Simulation summary

Calculations on an O atom (bonded to 1 In, 1 Ga and 1 Zn; 3.56 Å from the defect) at interstitial H (charge -1; as a hydroxyl; nearest metals In at 2.5 Å, In at 2.6 Å, Zn at 2.6 Å, Zn at 2.8 Å and In at 2.9 Å) in amorphous oxide with a metal composition of In:Ga:Zn = 1:1:2 with LAK on r2SCAN geometries (remark: such values missed their lab check; a learned potential made the glass; metals trap two of the electrons, and in HSE06 such forms are almost never as stable as charge +1) yield a ¹⁷O quadrupole coupling C_Q (eQV_zz/h) of 4.42 MHz.

Calculations on an O atom (bonded to 3 In and 1 Ga; to 2 In and 1 Ga without the defect; 3.71 Å from the defect) at an O vacancy holding two H (charge 0; as one H on metal and a hydroxyl; the missing O was bonded to 3 In; nearest metals In at 2.0 Å, In at 2.1 Å, In at 2.3 Å, Zn at 3.0 Å and Zn at 3.2 Å) in amorphous InGaZnO4 with r²SCAN (remark: such values missed their lab check; a learned potential made the glass; it may ionize in a larger cell; includes a lasting rearrangement of the glass) yield a ¹⁷O quadrupole coupling C_Q (eQV_zz/h) of -3.65 MHz and an electric field gradient asymmetry parameter of 0.24.

With r²SCAN, we obtain for an O atom (bonded to 2 In and 2 Zn; to 3 In and 2 Zn without the defect; 3.80 Å from the defect) at interstitial H (charge -1; as a hydroxyl; nearest metals Zn at 2.2 Å, Zn at 2.4 Å, Zn at 2.4 Å, In at 2.6 Å and Zn at 2.7 Å) in amorphous indium zinc oxide with an atomic In:Zn ratio of 1:3 (remark: such values missed their lab check; a learned potential made the glass; it may ionize in a larger cell; metals trap two of the electrons, and in HSE06 such forms are almost never as stable as charge +1; includes a lasting rearrangement of the glass) a ¹⁷O quadrupole coupling C_Q (eQV_zz/h) of -1.69 MHz and an electric field gradient asymmetry parameter of 0.79.

Calculations on an O atom (bonded to 2 In and 1 Zn; to 3 In and 1 Zn without the defect; 1.61 Å from the defect) at an O vacancy holding two H (charge +2; as one H on metal and a hydroxyl; the missing O was bonded to 2 In, 1 Ga and 1 Zn; nearest metals In at 1.6 Å, Ga at 2.4 Å, In at 2.5 Å, Zn at 2.8 Å and In at 3.7 Å) in amorphous oxide with a metal composition of In:Ga:Zn = 4:1:1 with HSE06 on r2SCAN geometries (remark: such values missed their lab check; a learned potential made the glass) yield a ¹⁷O quadrupole coupling C_Q (eQV_zz/h) of -2.34 MHz.

With HSE06 on r2SCAN geometries, we obtain for an O atom (bonded to 1 In, 2 Ga and 1 Zn; 2.88 Å from the defect) at an O vacancy (charge +2; the missing O was bonded to 3 Ga; nearest metals Ga at 2.5 Å, Ga at 2.7 Å, Ga at 3.3 Å, Zn at 3.3 Å and Zn at 3.4 Å) in amorphous oxide with a metal composition of In:Ga:Zn = 1:2:1 (remark: such values missed their lab check; a learned potential made the glass; includes a lasting rearrangement of the glass; the sign means little, as η is near 1) a ¹⁷O quadrupole coupling C_Q (eQV_zz/h) of -3.22 MHz.

Calculations on an O atom (bonded to 1 In and 2 Ga; to 1 In, 1 Ga and 1 Zn without the defect; 2.66 Å from the defect) at an O vacancy holding two H (charge 0; as two H on metals; the missing O was bonded to 2 In and 2 Zn; nearest metals Zn at 1.9 Å, In at 2.2 Å, Zn at 2.5 Å, In at 2.5 Å and Zn at 3.0 Å) in amorphous oxide with a metal composition of In:Ga:Zn = 3:1:1 with LAK on r2SCAN geometries (remark: such values missed their lab check; a learned potential made the glass) yield a ¹⁷O quadrupole coupling C_Q (eQV_zz/h) of 5.24 MHz.

With LAK on r2SCAN geometries, we obtain for an O atom (bonded to 1 Ga and 2 Zn; 3.55 Å from the defect) at interstitial H (charge -1; as a hydroxyl; nearest metals Ga at 2.4 Å, Ga at 2.5 Å, Ga at 2.5 Å, Ga at 2.7 Å and In at 3.3 Å) in amorphous oxide with a metal composition of In:Ga:Zn = 1:3:2 (remark: such values missed their lab check; a learned potential made the glass; it may ionize in a larger cell; metals trap two of the electrons, and in HSE06 such forms are almost never as stable as charge +1) a ¹⁷O quadrupole coupling C_Q (eQV_zz/h) of 4.87 MHz.

With HSE06 on r2SCAN geometries, we obtain for an O atom (bonded to 4 In at 2.13 to 2.38 Å) in amorphous oxide with a metal composition of In:Ga:Zn = 10:1:1 (defect-free, quenched sample 4) (remark: such values missed their lab check; a learned potential made the glass; the sign means little, as η is near 1) a ¹⁷O quadrupole coupling C_Q (eQV_zz/h) of -3.00 MHz.

Calculations on an O atom (bonded to 1 Ga and 2 Zn at 1.82 to 2.00 Å) in amorphous oxide with a metal composition of In:Ga:Zn = 2:1:1 (defect-free, quenched sample 1) with r2SCAN with semicore states (remark: such values missed their lab check; a learned potential made the glass) yield a ¹⁷O quadrupole coupling C_Q (eQV_zz/h) of -4.71 MHz.

With HSE06 on r2SCAN geometries, we obtain for an O atom (bonded to 3 In and 1 Ga; to 2 In and 1 Ga without the defect; 3.76 Å from the defect) at interstitial H (charge -1; as H on metal; nearest metals Ga at 1.8 Å, In at 2.0 Å, In at 2.7 Å, In at 3.1 Å and In at 3.4 Å) in amorphous indium gallium oxide with an atomic In:Ga ratio of 1:1 (remark: such values missed their lab check; a learned potential made the glass; usually not the lowest form at this charge; includes a lasting rearrangement of the glass; the sign means little, as η is near 1) a ¹⁷O quadrupole coupling C_Q (eQV_zz/h) of 3.12 MHz.

Calculations on an O atom (bonded to 1 In and 2 Ga at 1.86 to 2.08 Å) in amorphous oxide with a metal composition of In:Ga:Zn = 3:1:2 (defect-free, quenched sample 6) with LAK on r2SCAN geometries (remark: such values missed their lab check; a learned potential made the glass) yield a ¹⁷O quadrupole coupling C_Q (eQV_zz/h) of 3.18 MHz.

With LAK on r2SCAN geometries, we obtain for an O atom (bonded to 2 In and 1 Ga at 1.86 to 2.16 Å) in amorphous In-Ga-Zn oxide (In:Ga:Zn = 2:2:1) (defect-free, quenched sample 2) (remark: such values missed their lab check; a learned potential made the glass) a ¹⁷O quadrupole coupling C_Q (eQV_zz/h) of 4.21 MHz.